DFT results

According to r²SCAN+rVV10, Cl2 adsorbate on the clean (111) surface of rhodium (coverage 1.01 per nm², reacted: split into 2 × Cl (on Rh), 1 Cl-Cl bond opened) has a shortest Cl_ads–Rh_surf bond distance of 2.41 angstrom.